Q: What does HSEsol give for ZrTe2 in R-3m (at 3 GPa)?
A: The calculated band gap is 0.00 eV.

Task: estimate the HSE06 hybrid DFT result for indium bismuthide in P4/nmm, no. 129 (under biaxial strain of +1.6% in the (001) plane) (remark: doubtful).
Answer: density of states within about 0.2 eV of the Fermi level 0.233 states/eV per atom and energy relative to the unstrained cell 2.749 meV/atom